## Sn on Ga's site near the interface of amorphous HfO2 on amorphous InGaZnO4, 1.1 Å into the amorphous InGaZnO4 from interface 1, at a site bonded to 5 O
HISS results
remark: one site in one model; shallow levels aren't counted; a lower state of another sort isn't counted
stable charge state q for any EF in the a-InGaZnO4 gap: 1 e

## C on O's site with added H near the interface of amorphous SiO2 on amorphous InGaZnO4 (model 2), 6.6 Å into the a-InGaZnO4 from interface 1
r2SCAN meta-GGA results
remark: one site in one model; shallow levels aren't counted; the passivant doesn't stay bonded at the defect; includes a wider rearrangement of the stack; its depth differs with its charge
stable charge state q for any EF in the a-InGaZnO4 gap: 7 e